* FeSn2 (I4/mcm), -2.4% biaxial strain in the (001) plane, other dimensions held: r2SCAN+rVV10 theoretical band gap 0.00 eV